Compound & Case & Functional & Remark & Result \\
\hline
Fd-3m Si_(1−x)Te_x with x = 0.463% (2.3×10²⁰ substitutional Te atoms per cm³) & periodic array of neutral dopants, at the undoped r2SCAN lattice, no spin-orbit coupling & LAK on r2SCAN geometries & not checked against measurements; its carriers are neither clearly free nor bound & net magnetisation per impurity atom 0.33 μ_B; atom-resolved magnetic moment M(Te) 0.01 μ_B; local magnetic moment on the neighbors of Te 0.07 μ_B \\
2H-MoSe2 (P63/mmc) with Re on 3.12% of the Mo sites (5.0×10²⁰ cm⁻³) & bulk layered crystal, periodic array of neutral dopants, at the undoped r2SCAN+rVV10 lattice, no spin-orbit coupling & TASK on r2SCAN+rVV10 geometries & not checked against measurements; its carriers are neither clearly free nor bound & net magnetisation per impurity atom 0.61 μ_B; atom-resolved magnetic moment M(Re) 0.24 μ_B; local magnetic moment on the neighbors of Re -0.01 μ_B \\